DFT results

tetragonal Bi2GeTe4 (I-4m2) was studied in PBE, where its formation energy equals -0.06 eV/atom. In the lab, Bi2GeTe4 (R-3m) shows a formation enthalpy of -114 kJ/mol.
rhombohedral HgS2Sb (R-3m) (on the lattice of AuSbS2) was studied in PBE, where its mean distance to the nearest neighbour equals 2.740 Å and its mean distance from the Hg site to its 6 nearest neighbours equals 2.797 Å.
Within PET-MAD-S 1.6 (machine-learned potential), tetragonal Ag3Au2Pd3 (P4mm) is found to have a formation energy of -0.07 eV/atom.
monoclinic CoNi2Pt (P2/m) was studied in EAM (force field), where its lowest optical phonon at the zone centre (negative if imaginary) equals 98.35 cm⁻¹.